Calculated properties

formula; symmetry; theory; remark; result
Li5PSe; P4/mmm, #123; WC; doubtful; hole mass (harmonic mean over directions) 0.454 m_e
Co3Ag7; C2/m, #12; MACE-MPA-0 (machine-learned potential); -; energy of formation 0.34 eV/atom